compound  symmetry  functional  average nearest-neighbor distance at the 12-coordinate Pt site [Å]
PtAgCu4  Pm  PBEsol  2.651
MnFe2Pt3  P2/m  PBE  2.729
Fe3CoPt3  Cm  PBEsol  2.657